Computed values

- gaseous Hf(iPr)(NMe2)3, name: tris(dimethylamido)(isopropyl)hafnium: ωB97M-V//ωB97X-D3(BJ) (remark: the ion is at best metastable) Hf 5d share of the extra electron's orbital in the relaxed anion 66 %, Hf 6s share of the extra electron's orbital in the relaxed anion 16 %, C 2p share of the extra electron's orbital in the relaxed anion 5 %, share of the extra electron's orbital in the relaxed anion that lies outside the free atoms' occupied shells 7 %, root-mean-square radius of the extra electron's orbital in the relaxed anion 2.1 Å